First-principles data

I4BrCl (C2) by rVV10 → mean interatomic distance between bromine and its 2 nearest neighbouring atoms 2.778 angstrom, mean interatomic distance between chlorine and its 2 nearest neighbouring atoms 2.683 angstrom
NbOBr2 (C2) by r²SCAN+D3(BJ) → mean interatomic distance between bromine and its 2 nearest neighbouring atoms 2.632 angstrom